DFT results

According to r²SCAN and r²SCAN+rVV10, ZnIn$_{2}$Te$_{4}$ (zinc indium telluride) (space group I-42m) has a maximum Pockels coefficient r$_{max}$ of 6.51 pm/V, a max. electro-optic FOM (n³r) of 169 pm/V and a max. EO figure of merit n³r/ε$_{r}$ (ε$_{r}$ parallel to the field) of 14.3 pm/V.

According to DFT (r2SCAN), AlNb$_{3}$P$_{6}$O$_{24}$ (space group R3) has a maximum Pockels coefficient r$_{max}$ of 2.06 pm/V, a max. electro-optic FOM (n³r) of 11.4 pm/V and a max. EO figure of merit n³r/ε$_{r}$ (ε$_{r}$ parallel to the field) of 1.11 pm/V.

At the r²SCAN and r²SCAN+rVV10 level, AgP$_{3}$Se$_{6}$ (space group C2) shows a maximum Pockels coefficient r$_{max}$ of 25.2 pm/V, a max. electro-optic FOM (n³r) of 865 pm/V and a max. EO figure of merit n³r/ε$_{r}$ (ε$_{r}$ parallel to the field) of 31.9 pm/V.

At the DFT (r2SCAN) level, sulvanite VCu$_{3}$S$_{4}$ (space group P-43m) shows a maximum Pockels coefficient r$_{max}$ of 0.18 pm/V, a max. electro-optic FOM (n³r) of 3.15 pm/V, a max. EO figure of merit n³r/ε$_{r}$ (ε$_{r}$ parallel to the field) of 0.44 pm/V and a n of 2.615.

According to r²SCAN and r²SCAN+rVV10, SiTe (space group Cmc2$_{1}$) has a maximum Pockels coefficient r$_{max}$ of 28.6 pm/V, a max. electro-optic FOM (n³r) of 1059 pm/V and a max. EO figure of merit n³r/ε$_{r}$ (ε$_{r}$ parallel to the field) of 66.5 pm/V.

At the r²SCAN and r²SCAN+rVV10 level, gamma-SeO$_{2}$ shows a maximum Pockels coefficient r$_{max}$ of 11.5 pm/V, a max. electro-optic FOM (n³r) of 88.5 pm/V and a max. EO figure of merit n³r/ε$_{r}$ (ε$_{r}$ parallel to the field) of 9.62 pm/V.

According to DFT (r2SCAN), HoCuS$_{2}$ (holmium copper sulfide) (space group Pnma) has a maximum Pockels coefficient r$_{max}$ of 0.00 pm/V, a max. electro-optic FOM (n³r) of 0.00 pm/V and a max. EO figure of merit n³r/ε$_{r}$ (ε$_{r}$ parallel to the field) of 0.00 pm/V.

According to DFT (r2SCAN), MgLaON (space group Pca2$_{1}$) has a maximum Pockels coefficient r$_{max}$ of 4.56 pm/V, a max. electro-optic FOM (n³r) of 59.4 pm/V and a max. EO figure of merit n³r/ε$_{r}$ (ε$_{r}$ parallel to the field) of 2.39 pm/V.

At the DFT (r2SCAN) level, langasite-type NbGa$_{3}$Ba$_{3}$Si$_{2}$O$_{14}$ shows a maximum Pockels coefficient r$_{max}$ of 1.15 pm/V, a max. electro-optic FOM (n³r) of 6.97 pm/V and a max. EO figure of merit n³r/ε$_{r}$ (ε$_{r}$ parallel to the field) of 0.58 pm/V.

According to r²SCAN and r²SCAN+rVV10, InAl$_{2}$As$_{3}$ (indium aluminum arsenide) (space group Cc) has a maximum Pockels coefficient r$_{max}$ of 2.00 pm/V, a max. electro-optic FOM (n³r) of 55.8 pm/V and a max. EO figure of merit n³r/ε$_{r}$ (ε$_{r}$ parallel to the field) of 4.86 pm/V.

According to r²SCAN and r²SCAN+rVV10, W3MoSe2S6 (space group P3m1) has a maximum Pockels coefficient r$_{max}$ of 0.25 pm/V, a max. electro-optic FOM (n³r) of 4.38 pm/V and a max. EO figure of merit n³r/ε$_{r}$ (ε$_{r}$ parallel to the field) of 0.63 pm/V.

According to DFT (r2SCAN), Pb$_{2}$BO$_{3}$Br (space group P321) has a maximum Pockels coefficient r$_{max}$ of 3.00 pm/V, a max. electro-optic FOM (n³r) of 24.0 pm/V and a max. EO figure of merit n³r/ε$_{r}$ (ε$_{r}$ parallel to the field) of 2.21 pm/V.